Simulation summary

## bare α-Al2O3(0001), reaction SiH4 → SiH3* + H* (dissociative adsorption), 1.37 nm² cell
transition-state theory on r²SCAN+rVV10 results
remark: this method missed its lab check on barriers; other bonds change too
log10 of the barrier-crossing rate in s⁻¹ per vacant site from the gas phase at 100 °C and 1 Torr: 4.4
log10 of the barrier-crossing rate in s⁻¹ per vacant site from the gas phase at 200 °C and 1 Torr: 3.9
log10 of the barrier-crossing rate in s⁻¹ per vacant site from the gas phase at 300 °C and 1 Torr: 3.5
log10 of the barrier-crossing rate in s⁻¹ per vacant site from the gas phase at 400 °C and 1 Torr: 3.3
log10 of the first-order rate constant in s⁻¹ for barrier crossing from the adsorbed state at 100 °C: 7.5
log10 of the first-order rate constant in s⁻¹ for barrier crossing from the adsorbed state at 200 °C: 8.4

## beta-ZrF4 (-111), ligand transfer F* + SiCl2(CH3)2 → Cl* + SiFCl(CH3)2, which hands Cl to a top Zr atom (originally bonded to 6 F), 1.80 nm² cell
transition-state theory on ωB97M-V//r²SCAN+rVV10 results
remark: r2SCAN+rVV10 missed its lab check on barriers; the barrier may be largely the molecule's release from another site
log10 r (r in s⁻¹ per free site) from the gas phase at 1 Torr, 150 °C: -4.9
log10 r (r in s⁻¹ per free site) from the gas phase at 1 Torr, 250 °C: -3.9
log10 r (r in s⁻¹ per free site) from the gas phase at 1 Torr, 350 °C: -3.2
log10 of the first-order rate constant in s⁻¹ for reaction of the adsorbed reactant at 150 °C: -0.7
log10 of the first-order rate constant in s⁻¹ for reaction of the adsorbed reactant at 250 °C: 1.7
log10 of the first-order rate constant in s⁻¹ for reaction of the adsorbed reactant at 350 °C: 3.4